Simulation summary

crystal  space group  case  theory  remark  result
Cu3GeO4  Pmn21  -  r²SCAN  -  mean density of states in a window of roughly ±0.4 eV centred on EF 0.316 states/eV per atom; DOS spin polarization near EF -86.90 %; largest on-site spin moment 0.353 μ_B
monoclinic Ta5W2VC8  Cm, monoclinic  point defect Vac_W^0 (site 1 of 2), 48-site supercell  HISS  doubtful: the average over energy may be far from the value at the Fermi level itself, and can even change the other way  mean density of states in a window of roughly ±0.4 eV centred on EF 0.241 states/eV per atom
PtInF6  P-1  -  SCAN+rVV10  -  mean density of states in a window of roughly ±0.4 eV centred on EF 0.326 states/eV per atom
tetragonal Mn2Fe2Co  I4/mmm, tetragonal  -  HSEsol  -  mean density of states in a window of roughly ±0.4 eV centred on EF 0.394 states/eV per atom; DOS spin polarization near EF -41.42 %; largest on-site spin moment 3.633 μ_B